Crystal & Functional & Remark & Result \\
\hline
reaction Ru(C2H5)Cp(CO)* → Ru(C2H5)(Cp)* + CO* on Ru(0001) & harmonic transition-state theory on RPBE//rev-vdW-DF2 & - & log10 of the forward rate constant in s⁻¹ (200 °C) 13.0; log10 of the forward rate constant in s⁻¹ (300 °C) 13.1; log10 of the forward rate constant in s⁻¹ (400 °C) 13.1; log10 of the backward rate constant in s⁻¹ (300 °C, per site at unit coverages) 7.9 \\
H-elimination step cyclo[C(CH2CH3)CH2CH2CH2CH2CH]* → cyclo[C(CH2CH3)CH2CH2CH2CHCH]* + H* on an Mo(321) slab & harmonic transition-state theory on r²SCAN+rVV10//rev-vdW-DF2 & the same calculation in rev-vdW-DF2 missed its lab check on barriers & log10 of the forward rate constant in s⁻¹ (200 °C) 11.8; log10 of the forward rate constant in s⁻¹ (300 °C) 12.0; log10 of the forward rate constant in s⁻¹ (400 °C) 12.2; log10 of the backward rate constant in s⁻¹ (300 °C, per site at unit coverages) 2.7; log10 of the reaction probability per collision from the gas (300 °C) 0.0 \\
O2(ads) → 2 O(ads) on Rh(111) & harmonic transition-state theory on r²SCAN+rVV10//rev-vdW-DF2 & the same calculation in rev-vdW-DF2 missed its lab check on barriers; the slab's lower magnetic state isn't used & log10 of the forward rate constant in s⁻¹ (200 °C) 11.6; log10 of the forward rate constant in s⁻¹ (300 °C) 11.9; log10 of the forward rate constant in s⁻¹ (400 °C) 12.0; log10 of the backward rate constant in s⁻¹ (300 °C, per site at unit coverages) -13.4; log10 of the reaction probability per collision from the gas (300 °C) 0.0 \\
reaction TiCpCl2* → TiCpCl* + Cl* on Al-terminated Al3Ti(110) & harmonic transition-state theory on rev-vdW-DF2 & this method missed its lab check on barriers & log10 of the forward rate constant in s⁻¹ (200 °C) 9.8; log10 of the forward rate constant in s⁻¹ (300 °C) 10.3; log10 of the forward rate constant in s⁻¹ (400 °C) 10.7; log10 of the backward rate constant in s⁻¹ (300 °C, per site at unit coverages) 11.5 \\
cleavage of CCCC* into 2 C2* on Si-terminated MoSi2(112) in its tetragonal phase & harmonic transition-state theory on RPBE//rev-vdW-DF2 & the saddle has no imaginary mode on a rigid slab; the surface itself rearranges; the barrier may be too low, as DFT didn't follow the whole path & log10 of the forward rate constant in s⁻¹ (200 °C) -4.8; log10 of the forward rate constant in s⁻¹ (300 °C) -1.5; log10 of the forward rate constant in s⁻¹ (400 °C) 0.9; log10 of the backward rate constant in s⁻¹ (300 °C, per site at unit coverages) 4.6 \\
dissociation of adsorbed CH3NCH2 into adsorbed CH2NCH2 and H on Ir(111) & harmonic transition-state theory on rev-vdW-DF2 & this method missed its lab check on barriers & log10 of the forward rate constant in s⁻¹ (200 °C) 5.3; log10 of the forward rate constant in s⁻¹ (300 °C) 6.7; log10 of the forward rate constant in s⁻¹ (400 °C) 7.6; log10 of the backward rate constant in s⁻¹ (300 °C, per site at unit coverages) 6.7; log10 of the reaction probability per collision from the gas (300 °C) 0.0 \\